First-principles data

* GaSrSi(11-20) surface (P-6m2), 16.6 Å film: r2SCAN E_vac − EF 3.72 eV
* Ni4CoFe5, (110)-oriented slab, about 8 Å thick ({310} on the underlying tetragonal axes), with Mn for the outermost Fe: HSE06 (remark: doubtful: the cells may be in different spin or electronic states, so their differences needn't come from the stated change) E_vac − EF 3.86 eV
* NbMo4, (010) film, about 9 Å thick ({110} on the underlying cubic axes), with Re for the outermost Mo: SG4 E_vac − EF 4.76 eV
* TaAs2(010) surface (C2/m), 6.7 Å film: HISS (remark: doubtful) E_vac − EF 4.89 eV
* Pd2CuSn4 (R-3m), (10-11) surface, 7.4 Å film: PBEsol E_vac − EF 4.33 eV
* Ag3Mg4(100) surface (I4/mmm), 8.3 Å film: HSE06 E_vac − EF 3.70 eV
* NiCoRu2(11-20) surface (P-6m2), 7.8 Å film: PBEsol E_vac − EF 4.57 eV
* LaMg2As2, (10-11)-oriented slab, about 10 Å thick (on the ordered crystal's own axes): HSE06 E_vac − EF 4.47 eV
* Pd2ZnIn2, (100) film, about 10 Å thick (on the ordered crystal's own axes), with Sn for the outermost In: r2SCAN E_vac − EF 4.65 eV
* ZnPtSr2(010) surface (P21/m), 4.4 Å film: PBEsol E_vac − EF 2.68 eV
* NiSrSi2, (11-20)-oriented slab, about 10 Å thick (on the ordered crystal's own axes), with Pd for the outermost Ni: vdW-DF2 E_vac − EF 3.30 eV
* Zn4Cu5Ag(101) surface (P4/mmm), 11.4 Å film: r²SCAN+SOC E_vac − EF 4.22 eV